formula, case, theory, remark, result
single Zr atom on free-standing graphene with a six-atom vacancy (one ring removed) whose 6 edge atoms are each terminated by one H, at the transition state for passing through, r2SCAN+rVV10, -, out-of-plane distance from the center plane of the sheet 0.81 angstrom; Zr Bader charge 1.26 e; site-projected moment of Zr (Hirshfeld scheme) 1.40 Bohr magnetons; total spin magnetic moment 2 Bohr magnetons; minimum Zr–H separation 2.08 angstrom; minimum Zr–C separation 2.25 angstrom
an extra Sr atom in amorphous Si3N4, "charge +2, Fermi level at mid-gap, mean over cells' lowest sites", PBEsol on r2SCAN geometries, not checked against measurements; a learned potential made the glass; the guest binds to a flaw of the glass in some cells, solution energy referenced to bulk Sr -1.40 eV; dissolution energy with respect to a free Sr atom -3.21 eV
"free-standing HfO2 slab (parent phase: antipolar orthorhombic Pbca, orientation: (100), cation layers: 6)", "indexed on a 10.0 × 5.2 × 5.0 Å cell, with 1 × (O replaced by 2 F) on each face per 26 Å² cell", HSE06 on r2SCAN+rVV10 geometries, not checked against measurements; the k-mesh can miss a band edge, bulk-referenced electron affinity (average of the two surfaces) 3.97 eV
gas-phase reaction TiCp(OtBu)3 → TiCp(OtBu)2 + OtBu, -, a collision-limit estimate on ωB97M(2)//PBE0-D3(BJ), not checked against measurements, "upper-bound log10 k(p→∞) at 200 °C, with k in s⁻¹ -19.6; upper-bound log10 k(p→∞) at 300 °C, with k in s⁻¹ -12.5; upper-bound log10 k(p→∞) at 400 °C, with k in s⁻¹ -7.6"